First-principles data

Ca2PdSi2 [P4/mbm] by r2SCAN => real permittivity ε′ at 633 nm 4.3, ε″(633 nm) 16